Relaxed structures from a DFT study of SiH3SiH2SiH2 adsorbed on Si-terminated IrSi(011) (axes b < a < c) precovered with 2.5 CH2CHCH2 per nm²

They can include metastable forms and reference structures, such as a clean host or a free molecule. Learned potentials proposed many of the starting structures, and made any amorphous part.

A slab (C12H27Ir48Si51), relaxed in rev-vdW-DF2 with the first 48 atoms held:
138
Lattice="13.176 0 0 -5.5698 11.9409 0 0 0 25" pbc="T T F"
Si 6.923 2.416 6
Si -0.296 2.818 6
Si 2.237 5.401 6
Si 8.194 5.803 6
Si -2.449 8.386 6
Si 3.507 8.788 6
Si 6.04 11.371 6
Si -1.179 11.774 6
Ir 0.398 0.6 6.788
Ir 4.62 2.107 6.788
Ir 8.888 3.585 6.788
Ir -0.066 5.092 6.788
Ir 4.201 6.571 6.788
Ir 8.423 8.078 6.788
Ir -0.485 9.556 6.788
Ir 3.737 11.063 6.788
Ir 6.696 0.194 7.05
Ir 10.963 1.672 7.05
Ir 2.009 3.179 7.05
Ir 6.277 4.657 7.05
Ir -2.677 6.164 7.05
Ir 1.59 7.643 7.05
Ir 5.812 9.15 7.05
Ir -3.096 10.628 7.05
Si 2.703 0.961 7.837
Si 8.66 1.364 7.837
Si 11.193 3.947 7.837
Si 3.973 4.349 7.837
Si 6.506 6.932 7.837
Si -0.713 7.334 7.837
Si 1.82 9.917 7.837
Si 7.777 10.319 7.837
Si 12.434 0.724 8.916
Si 5.215 1.126 8.916
Si 7.747 3.709 8.916
Si 0.528 4.111 8.916
Si 3.061 6.694 8.916
Si 9.018 7.096 8.916
Si -1.625 9.68 8.916
Si 4.331 10.082 8.916
Ir 10.131 0.415 9.704
Ir 1.222 1.894 9.704
Ir 5.444 3.401 9.704
Ir 9.712 4.879 9.704
Ir 0.758 6.386 9.704
Ir 5.025 7.864 9.704
Ir -3.929 9.371 9.704
Ir 0.339 10.849 9.704
Ir 7.506 1.48 9.892
Ir 7.107 5.939 9.898
Ir -1.864 7.472 9.88
Ir 2.418 8.948 9.896
Ir 6.616 10.448 9.92
Ir -2.277 11.903 9.856
Ir -1.376 2.966 9.951
Ir 2.845 4.471 10.006
Si 7.321 8.245 10.622
Si 9.508 2.62 10.69
Si -1.204 5.273 10.656
Si 4.831 5.633 10.68
Si 0.098 8.645 10.681
Si -4.563 11.602 10.675
Si 3.534 2.19 10.812
Si 2.639 11.198 10.768
Si 1.363 5.354 11.829
Si 3.844 8.009 11.817
Si 0.059 2.017 11.887
Si 5.968 2.379 11.908
Si 8.549 5.014 11.854
Si -3.337 8.424 11.89
Si -0.863 11.087 11.86
Si 5.095 11.396 11.88
Ir 1.529 7.719 12.44
Ir -3.154 10.756 12.438
Ir 6.807 0.167 12.509
Ir 6.233 4.735 12.488
Ir -2.617 6.182 12.463
Ir 10.905 1.754 12.632
Ir 8.27 2.775 12.633
Ir -0.602 4.239 12.649
Ir 7.913 7.228 12.593
Ir 5.856 9.131 12.556
Ir 2.004 3.164 12.689
Ir -1.086 8.771 12.708
Ir 7.376 11.687 12.659
Ir 3.558 5.76 12.782
Ir 4.098 1.29 13.006
Ir 3.246 10.186 13.079
Si -0.413 6.526 13.327
Si 10.23 3.988 13.52
Si 5.637 6.894 13.525
Si 0.834 9.938 13.452
Si 8.928 0.64 13.647
Si 1.683 0.879 13.594
Si 4.342 3.616 13.643
Si 8.179 9.487 13.551
H 1.667 3.38 14.239
Si 5.035 9.754 14.633
C 6.38 4.763 14.744
Si 2.532 6.654 14.838
C 10.757 1.895 14.915
H 7.402 4.399 14.916
H -1.294 11.16 15.006
C 4.482 0.286 15.12
Si 2.494 9.031 15.12
H 0.881 9.495 15.095
H 11.684 1.391 15.22
C 6.202 6.212 15.201
H 5.515 0.556 15.345
C 10.712 3.383 15.261
C 5.323 3.8 15.265
H 1.176 6.131 15.292
C 9.499 1.146 15.371
C 3.459 1.169 15.426
H 5.624 10.897 15.395
C 2.002 0.838 15.474
H 5.779 2.829 15.518
H -1.462 3.794 15.474
H 7.174 6.656 15.466
C 8.385 9.316 15.465
H 4.859 8.687 15.696
H 8.767 1.822 15.843
H 3.731 2.162 15.782
H 7.656 8.563 15.801
C -3.405 8.939 15.863
H -2.676 9.755 15.908
H 8.085 10.283 15.903
H -3.759 11.778 15.879
H 1.422 1.583 16.034
H 3.415 6.204 15.986
H 9.708 0.324 16.069
H 10.042 3.616 16.104
H 4.777 4.184 16.142
H 5.514 6.322 16.053
H 9.524 6.832 16.061
C -2.981 7.694 16.116
H -1.941 7.492 16.379
H 2.669 9.716 16.459

A slab (C12H27Ir48Si51), relaxed in rev-vdW-DF2 with the first 48 atoms held:
138
Lattice="13.176 0 0 -5.5698 11.9409 0 0 0 25" pbc="T T F"
Si 6.923 2.416 6
Si -0.296 2.818 6
Si 2.237 5.401 6
Si 8.194 5.803 6
Si -2.449 8.386 6
Si 3.507 8.788 6
Si 6.04 11.371 6
Si -1.179 11.774 6
Ir 0.398 0.6 6.788
Ir 4.62 2.107 6.788
Ir 8.888 3.585 6.788
Ir -0.066 5.092 6.788
Ir 4.201 6.571 6.788
Ir 8.423 8.078 6.788
Ir -0.485 9.556 6.788
Ir 3.737 11.063 6.788
Ir 6.696 0.194 7.05
Ir 10.963 1.672 7.05
Ir 2.009 3.179 7.05
Ir 6.277 4.657 7.05
Ir -2.677 6.164 7.05
Ir 1.59 7.643 7.05
Ir 5.812 9.15 7.05
Ir -3.096 10.628 7.05
Si 2.703 0.961 7.837
Si 8.66 1.364 7.837
Si 11.193 3.947 7.837
Si 3.973 4.349 7.837
Si 6.506 6.932 7.837
Si -0.713 7.334 7.837
Si 1.82 9.917 7.837
Si 7.777 10.319 7.837
Si 12.434 0.724 8.916
Si 5.215 1.126 8.916
Si 7.747 3.709 8.916
Si 0.528 4.111 8.916
Si 3.061 6.694 8.916
Si 9.018 7.096 8.916
Si -1.625 9.68 8.916
Si 4.331 10.082 8.916
Ir 10.131 0.415 9.704
Ir 1.222 1.894 9.704
Ir 5.444 3.401 9.704
Ir 9.712 4.879 9.704
Ir 0.758 6.386 9.704
Ir 5.025 7.864 9.704
Ir -3.929 9.371 9.704
Ir 0.339 10.849 9.704
Ir -1.373 2.957 9.943
Ir 7.12 5.968 9.95
Ir -1.87 7.469 9.87
Ir 2.418 8.945 9.887
Ir 6.626 10.459 9.933
Ir 3.312 -0.001 9.978
Ir 7.504 1.452 9.963
Ir 2.838 4.494 9.956
Si -1.193 5.264 10.646
Si 0.122 8.609 10.648
Si 3.48 2.304 10.719
Si 9.525 2.607 10.695
Si 4.797 5.658 10.72
Si 7.318 8.268 10.657
Si -4.536 11.572 10.715
Si 2.657 11.177 10.81
Si 1.378 5.347 11.804
Si 3.876 7.988 11.836
Si -0.837 10.923 11.796
Si 0.096 1.996 11.879
Si 5.978 2.313 11.878
Si 8.51 4.941 11.855
Si -3.359 8.422 11.905
Si 5.141 11.398 11.863
Ir 6.149 4.664 12.419
Ir -2.622 6.127 12.425
Ir 1.562 7.683 12.435
Ir 10.937 1.753 12.633
Ir 8.253 2.728 12.63
Ir 2.081 3.169 12.64
Ir -0.567 4.202 12.634
Ir 7.884 7.089 12.637
Ir 5.877 9.118 12.564
Ir 6.691 0.118 12.726
Ir 4.048 1.11 12.716
Ir -1.062 8.659 12.676
Ir 7.442 11.671 12.696
Ir -3.036 10.664 12.813
Ir 3.588 5.778 12.933
Ir 3.28 10.225 13.077
Si -0.393 6.454 13.329
Si 0.875 9.787 13.404
Si 10.232 3.967 13.505
Si 8.972 0.642 13.646
Si 1.714 0.935 13.584
Si 4.371 3.479 13.626
Si 5.686 6.819 13.613
Si 8.163 9.456 13.57
H 2.629 5.219 14.149
Si 5.108 9.868 14.613
C 4.385 0.245 14.752
C 5.881 0.291 14.78
C -2.015 10.941 14.789
C 10.752 1.896 14.928
C 2.15 3.094 14.916
C 7.931 7.253 14.895
Si 2.639 6.833 14.997
H -1.467 10.011 14.989
H 6.209 1.293 15.093
H 8.75 6.54 15.059
H 0.919 9.438 15.055
H 11.674 1.388 15.236
H 1.482 3.917 15.197
Si 2.574 9.183 15.151
C 1.554 1.736 15.291
C 10.702 3.385 15.257
C 6.564 6.734 15.317
C 8.286 8.669 15.301
H 5.747 11.049 15.276
H 3.96 0.998 15.412
C 9.496 1.149 15.383
C 3.603 3.36 15.372
H 0.479 1.84 15.507
H -1.474 3.804 15.463
H -2.843 11.033 15.507
H 0.776 11.494 15.456
H 6.606 5.663 15.569
H 1.317 6.343 15.552
H -3.849 8.748 15.65
H 8.756 1.825 15.839
H 4.874 8.936 15.784
H 3.695 4.327 15.889
H 9.702 0.333 16.089
H 3.991 2.592 16.054
H 10.027 3.628 16.092
H 3.611 6.447 16.094
H 7.622 9.094 16.071
H 2.028 1.247 16.158
H 6.12 7.293 16.154
H 2.646 9.899 16.48

A slab (C12H27Ir48Si51), relaxed in rev-vdW-DF2 with the first 48 atoms held:
138
Lattice="13.176 0 0 -5.5698 11.9409 0 0 0 25" pbc="T T F"
Si 6.923 2.416 6
Si -0.296 2.818 6
Si 2.237 5.401 6
Si 8.194 5.803 6
Si -2.449 8.386 6
Si 3.507 8.788 6
Si 6.04 11.371 6
Si -1.179 11.774 6
Ir 0.398 0.6 6.788
Ir 4.62 2.107 6.788
Ir 8.888 3.585 6.788
Ir -0.066 5.092 6.788
Ir 4.201 6.571 6.788
Ir 8.423 8.078 6.788
Ir -0.485 9.556 6.788
Ir 3.737 11.063 6.788
Ir 6.696 0.194 7.05
Ir 10.963 1.672 7.05
Ir 2.009 3.179 7.05
Ir 6.277 4.657 7.05
Ir -2.677 6.164 7.05
Ir 1.59 7.643 7.05
Ir 5.812 9.15 7.05
Ir -3.096 10.628 7.05
Si 2.703 0.961 7.837
Si 8.66 1.364 7.837
Si 11.193 3.947 7.837
Si 3.973 4.349 7.837
Si 6.506 6.932 7.837
Si -0.713 7.334 7.837
Si 1.82 9.917 7.837
Si 7.777 10.319 7.837
Si 12.434 0.724 8.916
Si 5.215 1.126 8.916
Si 7.747 3.709 8.916
Si 0.528 4.111 8.916
Si 3.061 6.694 8.916
Si 9.018 7.096 8.916
Si -1.625 9.68 8.916
Si 4.331 10.082 8.916
Ir 10.131 0.415 9.704
Ir 1.222 1.894 9.704
Ir 5.444 3.401 9.704
Ir 9.712 4.879 9.704
Ir 0.758 6.386 9.704
Ir 5.025 7.864 9.704
Ir -3.929 9.371 9.704
Ir 0.339 10.849 9.704
Ir 7.516 1.486 9.905
Ir -1.366 2.967 9.884
Ir 7.107 5.947 9.886
Ir -1.855 7.488 9.937
Ir 2.421 8.943 9.92
Ir 6.634 10.446 9.925
Ir 2.841 4.503 9.954
Ir -2.281 11.899 9.98
Si 3.473 2.29 10.734
Si 9.528 2.632 10.671
Si -1.194 5.266 10.7
Si 4.806 5.65 10.725
Si 7.337 8.234 10.664
Si 0.164 8.602 10.695
Si -4.542 11.577 10.731
Si 2.669 11.193 10.804
Si 3.853 8.075 11.826
Si 0.138 2.061 11.899
Si 6.036 2.406 11.876
Si 8.595 5.034 11.888
Si 1.374 5.476 11.85
Si -3.3 8.527 11.903
Si -0.816 11.057 11.861
Si 5.169 11.425 11.881
Ir 6.845 0.197 12.509
Ir 10.954 1.784 12.478
Ir 6.237 4.751 12.486
Ir 8.299 2.78 12.628
Ir 2.095 3.27 12.646
Ir -2.61 6.234 12.57
Ir 5.884 9.194 12.601
Ir 4.117 1.282 12.708
Ir -0.554 4.267 12.682
Ir 7.946 7.253 12.683
Ir 1.608 7.748 12.677
Ir -0.995 8.759 12.684
Ir 7.476 11.729 12.712
Ir 3.634 5.823 12.955
Ir -3.008 10.741 12.972
Ir 3.319 10.29 13.152
Si 5.694 6.909 13.327
Si 10.316 3.912 13.518
Si 0.897 10 13.474
Si 1.788 1.03 13.598
Si 4.429 3.529 13.622
Si -0.347 6.515 13.576
Si 8.125 9.48 13.592
Si 9.041 0.74 13.718
H 2.819 5.275 14.271
Si 5.129 9.911 14.694
C -2.592 6.135 14.815
C 2.199 3.185 14.91
Si 2.613 6.954 15.008
H -1.825 9.105 15.025
C -2.111 10.16 14.95
H 9.893 6.937 15.096
H 1.623 4.068 15.214
C 10.057 4.753 15.204
Si 2.534 9.301 15.231
H 0.922 9.691 15.173
H -1.313 10.873 15.179
C 1.509 1.885 15.278
C -1.159 6.416 15.295
C -3.441 10.505 15.255
H 0.418 2.021 15.374
C 3.674 3.27 15.355
H 8.971 4.773 15.396
C 8.615 9.527 15.435
H 5.702 11.13 15.355
C 8.938 1.099 15.619
H 7.258 2.524 15.565
H -3.621 11.507 15.639
H 1.467 6.317 15.737
H 9.688 1.888 15.803
H 4.01 2.334 15.823
H 8.952 8.547 15.804
H 5.055 8.894 15.809
H -0.76 5.598 15.915
H -1.073 7.351 15.873
C 7.57 1.561 15.989
H 3.857 4.107 16.047
H 3.742 6.686 15.984
H 10.567 4.312 16.075
H 7.831 9.913 16.101
H 9.229 0.209 16.195
H 1.897 1.436 16.208
H 2.754 10.007 16.55
C 6.704 0.881 16.751
H 5.711 1.276 16.971
H 1.395 11.858 17.195

A slab (C12H27Ir48Si51), relaxed in rev-vdW-DF2 with the first 48 atoms held:
138
Lattice="13.176 0 0 -5.5698 11.9409 0 0 0 25" pbc="T T F"
Si 6.923 2.416 6
Si -0.296 2.818 6
Si 2.237 5.401 6
Si 8.194 5.803 6
Si -2.449 8.386 6
Si 3.507 8.788 6
Si 6.04 11.371 6
Si -1.179 11.774 6
Ir 0.398 0.6 6.788
Ir 4.62 2.107 6.788
Ir 8.888 3.585 6.788
Ir -0.066 5.092 6.788
Ir 4.201 6.571 6.788
Ir 8.423 8.078 6.788
Ir -0.485 9.556 6.788
Ir 3.737 11.063 6.788
Ir 6.696 0.194 7.05
Ir 10.963 1.672 7.05
Ir 2.009 3.179 7.05
Ir 6.277 4.657 7.05
Ir -2.677 6.164 7.05
Ir 1.59 7.643 7.05
Ir 5.812 9.15 7.05
Ir -3.096 10.628 7.05
Si 2.703 0.961 7.837
Si 8.66 1.364 7.837
Si 11.193 3.947 7.837
Si 3.973 4.349 7.837
Si 6.506 6.932 7.837
Si -0.713 7.334 7.837
Si 1.82 9.917 7.837
Si 7.777 10.319 7.837
Si 12.434 0.724 8.916
Si 5.215 1.126 8.916
Si 7.747 3.709 8.916
Si 0.528 4.111 8.916
Si 3.061 6.694 8.916
Si 9.018 7.096 8.916
Si -1.625 9.68 8.916
Si 4.331 10.082 8.916
Ir 10.131 0.415 9.704
Ir 1.222 1.894 9.704
Ir 5.444 3.401 9.704
Ir 9.712 4.879 9.704
Ir 0.758 6.386 9.704
Ir 5.025 7.864 9.704
Ir -3.929 9.371 9.704
Ir 0.339 10.849 9.704
Ir 7.516 1.486 9.904
Ir -1.366 2.967 9.885
Ir 7.107 5.947 9.886
Ir -1.855 7.488 9.937
Ir 2.421 8.943 9.92
Ir 6.634 10.446 9.925
Ir 2.841 4.503 9.954
Ir -2.281 11.899 9.98
Si 3.473 2.29 10.735
Si 9.529 2.631 10.671
Si -1.194 5.266 10.701
Si 4.806 5.65 10.724
Si 7.337 8.234 10.664
Si 0.163 8.602 10.695
Si -4.542 11.577 10.731
Si 2.67 11.192 10.804
Si 3.853 8.075 11.826
Si 0.138 2.061 11.899
Si 6.036 2.406 11.875
Si 8.595 5.034 11.888
Si 1.374 5.475 11.85
Si -3.3 8.527 11.903
Si -0.817 11.057 11.861
Si 5.169 11.425 11.881
Ir 6.844 0.197 12.508
Ir 10.954 1.784 12.479
Ir 6.236 4.751 12.486
Ir 8.299 2.78 12.628
Ir 2.095 3.27 12.647
Ir -2.61 6.234 12.57
Ir 5.884 9.195 12.602
Ir 4.117 1.282 12.708
Ir -0.554 4.267 12.682
Ir 7.946 7.253 12.683
Ir 1.608 7.748 12.676
Ir -0.995 8.759 12.684
Ir 7.477 11.729 12.712
Ir 3.634 5.823 12.954
Ir -3.008 10.741 12.972
Ir 3.319 10.291 13.153
Si 5.694 6.909 13.327
Si 10.316 3.912 13.518
Si 0.898 10 13.474
Si 1.788 1.03 13.598
Si 4.429 3.529 13.622
Si -0.346 6.515 13.575
Si 8.125 9.48 13.592
Si 9.039 0.741 13.719
H 2.818 5.275 14.269
Si 5.129 9.914 14.694
C -2.591 6.135 14.815
C 2.201 3.185 14.912
C -2.11 10.158 14.949
Si 2.614 6.955 15.007
H -1.825 9.102 15.023
H 9.893 6.937 15.096
H 1.625 4.067 15.217
C 10.057 4.753 15.204
Si 2.534 9.302 15.232
H 0.923 9.691 15.174
H -1.312 10.87 15.179
C 1.511 1.884 15.28
C -1.159 6.415 15.295
C -3.44 10.504 15.255
H 0.42 2.021 15.376
C 3.676 3.271 15.355
H 8.971 4.773 15.395
C 8.615 9.527 15.436
H 5.702 11.133 15.355
H 7.195 2.472 15.549
C 8.919 1.101 15.62
H -3.619 11.506 15.639
H 1.469 6.316 15.736
H 9.644 1.913 15.804
H 4.013 2.334 15.825
H 8.951 8.547 15.805
H 5.056 8.897 15.811
H -0.76 5.598 15.915
H -1.072 7.35 15.873
C 7.537 1.523 15.984
H 3.86 4.108 16.047
H 3.744 6.686 15.982
H 10.566 4.312 16.075
H 7.831 9.914 16.1
H 9.235 0.222 16.2
H 1.9 1.434 16.209
H 2.759 10.004 16.551
C 6.689 0.827 16.752
H 5.684 1.195 16.966
H 1.408 11.817 17.208

A slab (C12H27Ir48Si51), relaxed in rev-vdW-DF2 with the first 48 atoms held:
138
Lattice="13.176 0 0 -5.5698 11.9409 0 0 0 25" pbc="T T F"
Si 6.923 2.416 6
Si -0.296 2.818 6
Si 2.237 5.401 6
Si 8.194 5.803 6
Si -2.449 8.386 6
Si 3.507 8.788 6
Si 6.04 11.371 6
Si -1.179 11.774 6
Ir 0.398 0.6 6.788
Ir 4.62 2.107 6.788
Ir 8.888 3.585 6.788
Ir -0.066 5.092 6.788
Ir 4.201 6.571 6.788
Ir 8.423 8.078 6.788
Ir -0.485 9.556 6.788
Ir 3.737 11.063 6.788
Ir 6.696 0.194 7.05
Ir 10.963 1.672 7.05
Ir 2.009 3.179 7.05
Ir 6.277 4.657 7.05
Ir -2.677 6.164 7.05
Ir 1.59 7.643 7.05
Ir 5.812 9.15 7.05
Ir -3.096 10.628 7.05
Si 2.703 0.961 7.837
Si 8.66 1.364 7.837
Si 11.193 3.947 7.837
Si 3.973 4.349 7.837
Si 6.506 6.932 7.837
Si -0.713 7.334 7.837
Si 1.82 9.917 7.837
Si 7.777 10.319 7.837
Si 12.434 0.724 8.916
Si 5.215 1.126 8.916
Si 7.747 3.709 8.916
Si 0.528 4.111 8.916
Si 3.061 6.694 8.916
Si 9.018 7.096 8.916
Si -1.625 9.68 8.916
Si 4.331 10.082 8.916
Ir 10.131 0.415 9.704
Ir 1.222 1.894 9.704
Ir 5.444 3.401 9.704
Ir 9.712 4.879 9.704
Ir 0.758 6.386 9.704
Ir 5.025 7.864 9.704
Ir -3.929 9.371 9.704
Ir 0.339 10.849 9.704
Ir 7.517 1.514 9.883
Ir 11.795 2.956 9.896
Ir 2.822 4.467 9.914
Ir 7.111 5.936 9.937
Ir -1.862 7.461 9.926
Ir 2.454 8.959 9.933
Ir 6.621 10.446 9.918
Ir -2.261 11.905 9.875
Si 3.504 2.254 10.692
Si 9.496 2.638 10.724
Si -1.201 5.254 10.698
Si 4.834 5.609 10.665
Si 7.295 8.245 10.701
Si 0.146 8.609 10.659
Si 2.608 11.254 10.676
Si -4.537 11.589 10.669
Si 0.073 1.991 11.894
Si 6.052 2.412 11.877
Si 8.608 4.987 11.905
Si 1.377 5.37 11.867
Si 3.918 7.941 11.876
Si -3.324 8.365 11.883
Si -0.808 10.967 11.892
Si 5.115 11.345 11.911
Ir 6.796 0.182 12.43
Ir 1.548 7.676 12.419
Ir 10.907 1.727 12.491
Ir 2.062 3.165 12.528
Ir -3.132 10.695 12.464
Ir -0.56 4.207 12.647
Ir 3.656 5.708 12.639
Ir -2.578 6.164 12.607
Ir -1.049 8.718 12.644
Ir 5.908 9.16 12.595
Ir 7.41 11.689 12.632
Ir 4.114 1.219 12.671
Ir 6.282 4.669 12.715
Ir 7.923 7.181 12.653
Ir 3.173 10.062 12.674
Ir 8.323 2.761 12.774
Si 8.958 0.532 13.534
Si 1.813 0.863 13.538
Si -0.269 6.499 13.537
Si 5.594 6.904 13.543
Si 8.214 9.485 13.519
Si 0.878 9.882 13.521
Si 4.315 3.462 13.573
Si 10.348 3.869 13.579
C 2.026 3.14 14.766
C 6.071 9.097 14.838
C -2.429 6.078 14.868
C 3.01 10.301 14.897
H 1.243 3.874 15.004
Si 6.886 4.58 15.014
H 3.68 9.472 15.136
H 5.44 9.941 15.121
C 1.637 1.726 15.216
C 3.404 3.613 15.241
H 9.906 6.718 15.165
C 5.512 7.739 15.25
C 10.543 4.624 15.302
H 7.922 5.631 15.32
C -1.065 6.644 15.262
C 7.522 9.365 15.271
C 1.574 9.988 15.285
C 3.536 11.666 15.258
H 0.586 1.678 15.543
H 3.388 4.681 15.518
H -1.119 7.716 15.517
H 4.604 11.659 15.535
H 4.452 7.786 15.553
H 5.193 0.711 15.83
H -1.74 4.206 15.796
H 1.49 9 15.766
H 7.62 10.313 15.823
H 5.719 5.024 15.865
H 7.951 8.549 15.873
H 1.104 10.752 15.917
H 2.278 1.326 16.018
H 9.69 4.501 15.982
H 8.544 0.215 16.062
H 3.787 3.04 16.099
H -0.59 6.098 16.093
H 6.074 7.258 16.062
H 8.836 2.24 16.314
Si 7.505 2.881 16.518
Si 5.846 1.299 17.043
H 7.647 3.692 17.78
H 6.412 0.185 17.867
H 4.793 1.971 17.866

A slab (C12H20Ir48Si48), relaxed in rev-vdW-DF2 with the first 48 atoms held:
128
Lattice="13.176 0 0 -5.5698 11.9409 0 0 0 25" pbc="T T F"
Si 6.923 2.416 6
Si -0.296 2.818 6
Si 2.237 5.401 6
Si 8.194 5.803 6
Si -2.449 8.386 6
Si 3.507 8.788 6
Si 6.04 11.371 6
Si -1.179 11.774 6
Ir 0.398 0.6 6.788
Ir 4.62 2.107 6.788
Ir 8.888 3.585 6.788
Ir -0.066 5.092 6.788
Ir 4.201 6.571 6.788
Ir 8.423 8.078 6.788
Ir -0.485 9.556 6.788
Ir 3.737 11.063 6.788
Ir 6.696 0.194 7.05
Ir 10.963 1.672 7.05
Ir 2.009 3.179 7.05
Ir 6.277 4.657 7.05
Ir -2.677 6.164 7.05
Ir 1.59 7.643 7.05
Ir 5.812 9.15 7.05
Ir -3.096 10.628 7.05
Si 2.703 0.961 7.837
Si 8.66 1.364 7.837
Si 11.193 3.947 7.837
Si 3.973 4.349 7.837
Si 6.506 6.932 7.837
Si -0.713 7.334 7.837
Si 1.82 9.917 7.837
Si 7.777 10.319 7.837
Si 12.434 0.724 8.916
Si 5.215 1.126 8.916
Si 7.747 3.709 8.916
Si 0.528 4.111 8.916
Si 3.061 6.694 8.916
Si 9.018 7.096 8.916
Si -1.625 9.68 8.916
Si 4.331 10.082 8.916
Ir 10.131 0.415 9.704
Ir 1.222 1.894 9.704
Ir 5.444 3.401 9.704
Ir 9.712 4.879 9.704
Ir 0.758 6.386 9.704
Ir 5.025 7.864 9.704
Ir -3.929 9.371 9.704
Ir 0.339 10.849 9.704
Ir 7.511 1.509 9.862
Ir -1.378 2.958 9.902
Ir 2.831 4.493 9.923
Ir 7.123 5.948 9.883
Ir -1.854 7.493 9.934
Ir 2.42 8.916 9.892
Ir 6.635 10.454 9.898
Ir -2.278 11.895 9.989
Si 2.626 11.23 10.629
Si 3.489 2.284 10.706
Si 9.512 2.63 10.712
Si -1.21 5.272 10.7
Si 4.847 5.617 10.677
Si 7.324 8.239 10.689
Si 0.144 8.61 10.729
Si -4.545 11.569 10.746
Si 0.085 2.031 11.894
Si 6.053 2.446 11.895
Si 8.62 5.013 11.915
Si 1.351 5.451 11.877
Si 3.854 7.999 11.858
Si -3.312 8.519 11.929
Si -0.825 11.031 11.918
Si 5.2 11.387 11.908
Ir 6.799 0.217 12.369
Ir 10.926 1.742 12.532
Ir 6.268 4.763 12.505
Ir 1.547 7.746 12.548
Ir 5.898 9.141 12.478
Ir 2.079 3.261 12.555
Ir -2.586 6.243 12.602
Ir 3.247 10.192 12.603
Ir 4.114 1.292 12.698
Ir 8.32 2.766 12.707
Ir -0.585 4.235 12.662
Ir 3.634 5.763 12.66
Ir 7.945 7.224 12.688
Ir -1.003 8.8 12.749
Ir 7.467 11.72 12.733
Ir -3.054 10.741 12.992
Si 5.616 6.92 13.378
Si 8.971 0.51 13.521
Si 4.393 3.551 13.548
Si 1.039 9.974 13.54
Si 1.791 1.063 13.594
Si 10.319 3.911 13.565
Si -0.3 6.506 13.556
Si 8.033 9.461 13.597
C 2.136 3.337 14.794
C -2.506 6.144 14.849
H 1.494 4.198 15.02
C -2.185 10.151 14.958
H -3.169 6.967 15.142
H -1.905 9.094 15.056
C 1.534 2.006 15.236
C 10.115 4.777 15.247
C -3.519 10.513 15.25
H -1.395 10.867 15.192
C 3.58 3.579 15.267
C -1.054 6.396 15.3
H 0.442 2.091 15.378
C 8.529 9.542 15.434
H 9.033 4.825 15.453
C 8.737 0.182 15.554
C 1.405 10.296 15.56
H -3.687 11.518 15.637
H 6.612 0.475 15.726
H 3.697 4.565 15.746
C 1.829 11.654 15.683
H 8.854 8.569 15.83
H 2.164 9.531 15.772
H 3.963 11.405 15.788
H -0.65 5.566 15.903
H -0.943 7.327 15.879
H 8.921 1.184 15.961
H 3.941 2.8 15.956
H 0.442 10.073 16.036
H 10.625 4.321 16.112
H 7.727 9.945 16.068
H 1.983 1.609 16.163
